DFT results

* monoclinic Ir8B8I (C2/m): r²SCAN density 10.79 g cm⁻³, decomposition energy (negative if stable) 62 meV/atom, atomisation energy per atom 6.53 eV atom⁻¹, DOS(E_F) 0.11 per eV per atom
* trigonal NaZr2BTe2 (P-3m1): r2SCAN+rVV10 density 5.88 g cm⁻³, atomisation energy per atom 5.00 eV atom⁻¹, DOS(E_F) 0.268 per eV per atom
* orthorhombic NiVO3 (Cmcm): r²SCAN density 3.88 g cm⁻³, decomposition energy (negative if stable) 76 meV/atom, atomisation energy per atom 5.57 eV atom⁻¹
* cubic BaIr4Sb12 (Im-3): r2SCAN+rVV10 density 9.47 g cm⁻³, decomposition energy (negative if stable) 40 meV/atom, atomisation energy per atom 4.35 eV atom⁻¹, DOS(E_F) 0.67 per eV per atom
* ErY2CuO6 (P-1): r²SCAN density 6.57 g cm⁻³, decomposition energy (negative if stable) 22 meV/atom
* tetragonal MgFeIr2 (P4/mmm): r²SCAN density 13.69 g cm⁻³, decomposition energy (negative if stable) 1 meV/atom, atomisation energy per atom 5.45 eV atom⁻¹, DOS(E_F) 0.27 per eV per atom
* orthorhombic NbVO5 (Pnma): r²SCAN density 3.90 g cm⁻³, decomposition energy (negative if stable) 112 meV/atom, atomisation energy per atom 6.22 eV atom⁻¹
* tetragonal Mg8TcCd8Sn15As32 (P-4): r2SCAN+rVV10 density 5.08 g cm⁻³, decomposition energy (negative if stable) 34 meV/atom, atomisation energy per atom 3.10 eV atom⁻¹, DOS(E_F) 0.00 per eV per atom
* trigonal Ti4Cd4B7 (P-3m1): r²SCAN density 6.48 g cm⁻³, decomposition energy (negative if stable) 10 meV/atom, atomisation energy per atom 5.20 eV atom⁻¹, DOS(E_F) 0.21 per eV per atom
* Bi2GeS4 (R-3m): r2SCAN+D4 density 5.96 g cm⁻³, decomposition energy (negative if stable) 70 meV/atom
* orthorhombic MgCoGaO4 (Imma): r²SCAN density 5.34 g cm⁻³, decomposition energy (negative if stable) 21 meV/atom, atomisation energy per atom 5.04 eV atom⁻¹
* tetragonal Ni11Ru11Al20Te2 (P-4m2): r²SCAN density 7.06 g cm⁻³, decomposition energy (negative if stable) 42 meV/atom, DOS(E_F) 0.28 per eV per atom
* orthorhombic K2Cd3Te4 (Pnma): r2SCAN+rVV10 density 4.93 g cm⁻³, decomposition energy (negative if stable) -4 meV/atom, atomisation energy per atom 2.57 eV atom⁻¹; vs lab value: K2Cd3Te4 (orthorhombic): density = 4.93 g/cm³ (193 K, calculated from X-ray cell)
* rhombohedral Ag24GaSi7O32 (R3): r²SCAN density 6.66 g cm⁻³, decomposition energy (negative if stable) 45 meV/atom, atomisation energy per atom 4.18 eV atom⁻¹, DOS(E_F) 0.34 per eV per atom
* triclinic Ca8Al3 (P-1): r²SCAN density 1.89 g cm⁻³, atomisation energy per atom 2.68 eV atom⁻¹, DOS(E_F) 0.34 per eV per atom
* orthorhombic Ba2Sr2La12Ni16Sn29Sb3 (Cmm2): GGA-PBEsol density 7.66 g cm⁻³, decomposition energy (negative if stable) 21 meV/atom, DOS(E_F) 0.48 per eV per atom
* orthorhombic SrB5C2N3 (Cmcm): r²SCAN density 2.45 g cm⁻³, decomposition energy (negative if stable) 30 meV/atom, atomisation energy per atom 6.56 eV atom⁻¹
* triclinic Sc2Si2Te3S3 (P1): r2SCAN+rVV10 density 3.93 g cm⁻³, decomposition energy (negative if stable) 81 meV/atom, atomisation energy per atom 4.55 eV atom⁻¹
* hexagonal KGa2Mo6N9 (P-6m2): r²SCAN density 7.75 g cm⁻³, decomposition energy (negative if stable) 214 meV/atom, atomisation energy per atom 5.00 eV atom⁻¹, DOS(E_F) 0.28 per eV per atom
* orthorhombic AgNiF3 (Pnma): r²SCAN density 6.17 g cm⁻³, decomposition energy (negative if stable) -9 meV/atom, atomisation energy per atom 3.87 eV atom⁻¹
* LuSi (Pnma): r²SCAN density 8.51 g cm⁻³, decomposition energy (negative if stable) -80 meV/atom, atomisation energy per atom 5.35 eV atom⁻¹, DOS(E_F) 0.39 per eV per atom; vs lab value: LuSi (Cmcm): density = 8.461 g/cm³ (X-ray)
* triclinic Ti8Nb3SbO26 (P1): r²SCAN density 4.78 g cm⁻³, decomposition energy (negative if stable) 18 meV/atom, atomisation energy per atom 6.52 eV atom⁻¹
* orthorhombic TiPt2 (Immm): r²SCAN density 15.90 g cm⁻³, decomposition energy (negative if stable) 43 meV/atom, atomisation energy per atom 6.27 eV atom⁻¹, DOS(E_F) 0.56 per eV per atom
* monoclinic K9BaO(CN2)4F (P2): r²SCAN density 2.57 g cm⁻³, decomposition energy (negative if stable) 35 meV/atom, atomisation energy per atom 4.36 eV atom⁻¹